Computed values

According to HSE06, an N vacancy near the interface of SiO2 on the polar faces of Al0.25Ga0.75N (0.7 Å into the Al0.25Ga0.75N from interface 2, the N face, (000-1), of Al0.25Ga0.75N against SiO2, at a site bonded to 1 Al + 2 Ga + 1 Si) (remark: one site in one model; the defect moves or rebonds away from this site; this method missed its lab check; includes rebonding) has a vertical CTL from q = 0 to q = +1 with respect to the Al₀.₂₅Ga₀.₇₅N VBM of 1.81 eV, a relaxation energy after the vertical transition from charge 0 to +1 of 1.87 eV and a configuration coordinate displacement ΔQ for the +1/0 transition of 5.5 amu^½ Å.